Computed values

formula; space group; theory; volume [Å3/atom]
RbBiZr2O6; P4/mmm, #123; DFT-PBE; 14.5